formula	space group	system	method	atomic volume [Å3/atom]
NiPbBi2	Pnma, #62	-	r2SCAN meta-GGA	27.1
Na2Ni2C6O15	R-3c, #167	-	r2SCAN+U	11.7
TlCu18In8Ga9O36	P-3m1, #164	-	r2SCANh	12.2
Cu2O3	Fdd2, #43	spin-restricted	r2SCAN+U	9.9
CoSbSe	P213, #198	-	r2SCAN+rVV10	17.8
BaSrGaTaO6	F-43m, #216	-	r2SCAN meta-GGA	12.7
AlHf4N3	P63/mmc	-	r2SCAN meta-GGA	13.6
BiCuI4	P4122, #91	-	r2SCAN+rVV10	37.0